Computed values

ZrTiBa₂O₆ (Fm3̄m) was studied in MACE-MPA-0+D3(BJ) (machine-learned potential), where its ΔH_f equals -3.4 eV per atom.
Within DFT-r2SCAN, Pb₂Si₄C₅Ge (P3m1) (remark: doubtful: it includes the strain energy of another functional's geometry) is found to have a ΔH_f of 0.3 eV per atom.
Sc2YAlO6 (P-6m2) was studied in TPSS (remark: doubtful), where its hole conductivity effective mass (directional harmonic mean) equals 2.589 m_0.
AlB2-type scandium diboride (-1.5% [11̄00] uniaxial strain) was studied in DFT-PBE, where its lowest ω_opt(Γ) (< 0 if imaginary) equals 414.0 cm⁻¹.